DFT results

HfScZr6 [P-6m2, #187], Ta substitutional on Zr (Ta_Zr) (site 1 of 2), 1-in-18 replacement / rev-vdW-DF2 / DOS near E_F (about ±0.4 eV): 1.014 states/eV per atom